Calculated properties

BaCd2Sb2 in P-3m1 / r2SCAN+rVV10 / mass per unit volume: 6.26 g cm⁻³ / E_hull (compound itself excluded from the hull): -58 meV/atom / cohesive energy (E_coh): 2.78 eV per atom
LaRuSi3 in I4mm / PBEsol / thermal pressure coefficient at 300 K (PBEsol): 3.15 MPa/K